DFT results

HISS gives the (110) surface of IrNi3 in P4/mmm (9.2 Å film) (remark: doubtful: the cells may be in different spin or electronic states, so their differences needn't come from the stated change) a density of states within about 0.2 eV of the Fermi energy of 0.272 states/eV per atom, an electron spin polarization in an energy window around EF of -5.75 % and a maximum spin magnetic moment on a single atom of 1.414 μ_B.
GGA-PBEsol predicts that TaNbC2 in R-3m has a density of states within about 0.4 eV of the Fermi energy of 0.337 states/eV per atom.